With PBEsol on r2SCAN+rVV10 geometries, we obtain for a Pca2_1 ZrO2 (011) slab in vacuum (8 cation layers) (polar c axis, OH⁻ groups added to the positive face and H⁺ ions to the negative face, 1 of each per 38 Å² surface cell) (remark: not checked against measurements; rough, as the bare film leaves this phase) a total-energy change per pair of compensating surface charges, relative to the bare film, with H2O consumed (negative if favored) of -0.648 eV.
Calculations on a Pca2_1 HfO2 (001) slab in vacuum (6 cation layers) (polar axis c, with 2 × (OH⁻ added on the positive face and H⁺ added on the negative face) per 26 Å² cell, faces named by its polarization as cut) with r2SCAN on r2SCAN+rVV10 geometries (remark: not checked against measurements; the film left that phase as it relaxed, and what it became depends on the search; rough, as the bare film leaves this phase) yield a total-energy change per pair of compensating surface charges, relative to the bare film, with H2O consumed (negative if favored) of -2.091 eV.
With r2SCAN+rVV10, we obtain for a Pca2_1 Hf0.5Zr0.5O2 (011) slab in vacuum (8 cation layers) (spontaneous polarization along c, Hf/Zr/Hf/Zr plane sequence, 1 NH2⁻/37 Å² added to the + face, 1 H⁺/37 Å² to the − face) (remark: not checked against measurements; rough, as the bare film leaves this phase) a total-energy change per pair of compensating surface charges, relative to the bare film, with NH3 consumed (negative if favored) of -0.703 eV.